Task: estimate the LDA result for the RbNaSe (100) surface (#129) (12.0 Å film).
Answer: CBM depth below vacuum 2.58 eV

Q: What does HSE give for the (110) surface of Ba2SrCa (F-43m) (6.6 Å film) (remark: doubtful: it includes the strain energy of another functional's geometry)?
A: The γ_surf is 0.32 J m-2.

Q: What does r²SCAN give for substitutional Zn on the Al site in HfRhAl (#62) (1 in 8)?
A: The DOS within ~0.4 eV of EF is 0.445 states/eV per atom.

Task: estimate the r2SCAN+D4+SOC result for the CsAuTe (001) surface (#51) (7.3 Å film) (remark: doubtful: it includes the strain energy of another functional's geometry).
Answer: γ_surf 0.14 J m-2

Q: What does HSE06+D3 give for a sheet of Sc2CF2 (P-3m1) (2 layers)?
A: The cleavage energy Ecl is 0.37 J m-2.

Task: estimate the optB88-vdW result for TiTaNb2C3 (#160).
Answer: DOS within ~0.4 eV of EF 0.459 states/eV per atom

Q: What does r²SCAN give for the RhAuSn2 (11-20) surface (#164) (10.4 Å film)?
A: The γ_surf is 1.05 J m-2.

Q: What does HSE give for the (100) surface of Nb8Ni (I4/mmm) (9.6 Å film) (remark: doubtful: it includes the strain energy of another functional's geometry)?
A: The γ_surf is 2.66 J m-2.

Q: What does HSE give for a (010) film of MnPdTe4 (about 8 Å thick ({11-20} on the underlying hexagonal axes), with Ni for the outermost Mn) (remark: doubtful)?
A: The work function is 4.86 eV.

Task: estimate the r²SCAN result for RhZnSb (#216).
Answer: volume 18.7 A^3/atom

Task: estimate the r2SCAN+D3(BJ) result for a sheet of TeSe2 (C2/m) (2 layers).
Answer: mean NN distance 2.524 Å, height difference Δz between the highest and lowest atoms 6.031 Å and average layer-to-layer distance 4.222 Å

Task: estimate the r²SCAN result for a neutral Ti-on-Sb antisite (next to 10 Ti) in Ti10PtSb5 (I422) (32-atom cell).
Answer: average outward relaxation of the first-neighbor shell around the defect -0.084 Å and maximum change in position of a host atom 0.224 Å

Task: estimate the HSE result for a neutral vacancy on the Mg sublattice in MgYPd2 (#123) (32-atom cell, from the pure elements) (remark: doubtful: it includes the strain energy of another functional's geometry).
Answer: E_form 2.03 eV

Task: estimate the SevenNet-l3i5 (machine-learned potential) result for TiFe2Si (#225).
Answer: Hill shear modulus 76.26 GPa, Hill-averaged Young's modulus 207.5 GPa, elastic modulus C11 327.6 GPa, elastic modulus C12 207.3 GPa, elastic modulus C44 89.37 GPa and Poisson's ratio (Voigt–Reuss–Hill average) 0.360

Q: What does PET-OMat-S (machine-learned potential) give for the AgZn4 (001) surface (#139) (9.6 Å film)?
A: The γ_surf is 0.88 J m-2.

Task: estimate the BEEF-vdW result for the TiVFeCo (110) surface (#216) (8.2 Å film) (remark: doubtful: it includes the strain energy of another functional's geometry).
Answer: γ_surf 2.28 J m-2

Task: estimate the optB88-vdW result for Cu2Al4AsPSe4 (#21).
Answer: electron band mass 0.18 m_0

Task: estimate the GGA-PBEsol result for Zn3S2Te (Imm2).
Answer: bulk modulus B 67 GPa

Task: estimate the r²SCAN result for a neutral native Si interstitial in Si5C (#10) (24-atom cell).
Answer: DOS within ~0.4 eV of EF 0.080 states/eV per atom

Task: estimate the r2SCAN+D3(BJ) result for substitutional Se on the S site (site 6 of 6) in HfTiPtS6 (#156) (1 in 24).
Answer: a-axis length 3.537 Å, lattice constant c 16.83 Å, ⟨dNN⟩ (dopant site, 3-fold coordination) 2.640 Å and atomic volume change ΔΩ/Ω0 0.551 %

Q: What does HSE give for the Ti5Zn4Al (110) surface (#123) (5.9 Å film)?
A: The DOS within ~0.2 eV of EF is 0.430 states/eV per atom, the degree of spin polarisation around EF is 1.34 % and the maximum local spin moment is 1.463 μB.

Task: estimate the PET-OMat-S (machine-learned potential) result for V2Co3 (P21/m).
Answer: volume 11.5 A^3/atom

Task: estimate the r2SCAN+SOC result for Ta4CdRh11 (Amm2) (close pair) (remark: doubtful: it includes the strain energy of another functional's geometry).
Answer: pair binding energy (negative = bound) -0.223 eV

Q: What does AM05 give for the Ga3NPAs (010) surface (#44) (3.7 Å film)?
A: The VBM depth below vacuum is 4.64 eV.

Task: estimate the r²SCAN result for substitutional In on the Al site in BaZn2AlSn (#107) (1 in 5).
Answer: a-axis length 4.656 Å, lattice constant c 11.27 Å, ⟨dNN⟩ (dopant site, 5-fold coordination) 2.821 Å and atomic volume change ΔΩ/Ω0 1.312 %

Task: estimate the mBEEF result for the (110) surface of VNi2Zn (P4/mmm) (7.2 Å film).
Answer: work function 4.61 eV

Task: estimate the rev-vdW-DF2 result for Ga6Te4SeS (#8).
Answer: electron band mass 0.27 m_0

Q: What does r²SCAN give for the (010) surface of Pb3CdSnTe5 (Cm) (6.7 Å film)?
A: The computed direct gap Eg,dir is 0.680 eV.

Task: estimate the WC result for the BeCdSe2 (100) surface (#31) (11.7 Å film).
Answer: CBM depth below vacuum 3.83 eV

Q: What does r²SCAN give for Rb2PdI6 (I4/m)?
A: The computed direct gap Eg,dir is 0.441 eV.

Task: estimate the vdW-DF-cx result for a neutral vacancy on the Sr sublattice in Sr2CaAg2Al7 (#12) (36-atom cell, from the pure elements) (remark: doubtful: it includes the strain energy of another functional's geometry).
Answer: E_form 2.46 eV

Task: estimate the HISS+SOC result for the Ca2PdAu (110) surface (#225) (12.5 Å film) (remark: doubtful).
Answer: DOS within ~0.2 eV of EF 0.398 states/eV per atom